DFT results

## Si$_{40}$C$_{44}$H$_{60}$ model of a-SiC:H at 42 at% H, reaction Si-C + HBr → Si-Br + H-C of one molecule with one Si-C bond, at one typical 1.92 Å bond of the attacked SiC4 unit, leaving-group C attached to 2 H and 2 Si, its other bonds at 103°, 109° and 120° to this one
r2SCAN on r2SCAN+rVV10 geometries results
remark: the same calculation in r2SCAN+rVV10 missed its lab check on reaction energies; the glass is a bond-switching model
reaction energy relative to the gas-phase molecule and the pristine glass (negative = exothermic): 2.62 eV

## amorphous sp²-bonded BN, reaction B-N + H2S → B-SH + H-N of one molecule with one B-N bond, lowest found in a search over such bonds
rev-vdW-DF2 on r2SCAN+rVV10 geometries results
remark: the same calculation in r2SCAN+rVV10 missed its lab check on reaction energies; the glass is a bond-switching model
reaction energy relative to the gas-phase molecule and the pristine glass (negative = exothermic): -2.01 eV

## splitting of Si(CH$_{3}$)$_{3}$(OH)* into co-products Si(CH$_{3}$)$_{2}$(OH)* and CH$_{3}$* on the (110) face of tungsten
optB88-vdW//rev-vdW-DF2 results
remark: not checked against measurements
ΔE$_{r}$ (each adsorbed species calculated separately): -0.78 eV

## surface reaction SiI$_{2}$N(CH$_{3}$)$_{2}$* → N(CH$_{3}$)$_{2}$* + SiI$_{2}$* on the Si termination of HfSi(210) indexed with b < c < a
optB88-vdW//rev-vdW-DF2 results
remark: not checked against measurements
ΔE$_{r}$ (each adsorbed species calculated separately): 0.17 eV